DFT results

Ag1 Hf1 Pd6 (P4/mmm), Cu at the Ag position (Cu<sub>Ag</sub>), on 1 of 4 sublattice sites / hybrid DFT (HSE06) (remark: doubtful: it includes the strain energy of another functional's geometry) / energy of substitution: -0.01 eV
Cu2 Ni3 Y1 (P6/mmm), Al at the Ni position (Al<sub>Ni</sub>), on 1 of 18 sublattice sites / DFT (r2SCAN) / energy of substitution: -0.98 eV
Au1 C1 Ti3 (Cmcm), N at the C position (N<sub>C</sub>), on 1 of 6 sublattice sites / MACE-MPA-0 (machine-learned potential) / energy of substitution: -1.94 eV
Rh2 Sn1 Y1 (P6<sub>3</sub>/mmc), In at the Sn position (In<sub>Sn</sub>), on 1 of 8 sublattice sites / hybrid DFT (HSE06) / energy of substitution: 0.62 eV